Q: What does r²SCAN with HSE06 band edges give for Ag on the Cd site in tetragonal AgCd₂AlS₄ (silver cadmium aluminum sulfide) [I4̄2m] (in the growth that favours it most) (remark: further charges may be stable)?
A: The E_form at the VBM (q = -1) is 1.57 eV.